DFT results

rhombohedral Cd1 Cl6 K1 Rb1 Sn1 (R3) / r2SCAN (remark: without LO-TO splitting) / top zone-centre optical mode 261 1/cm